crystal, system, functional, remark, ³¹P Fermi contact hyperfine constant [MHz], "anisotropic part of the ³¹P hyperfine tensor, (A∥ − a_iso)/2 [MHz]"
Ga1 P1, "Si incorporated on the P sublattice, charge 0, spin 1/2, about Cs symmetry, nucleus: P with 4 Ga at 2.36 to 2.37 Å, 3.88 Å from the atom with the most spin, mean of 2 alike", DD-PBE0 on HSE06 geometries, probably depends on the cell's size; sensitive to the k-mesh; the isotropic part lacks core polarization, 13.8, 18.8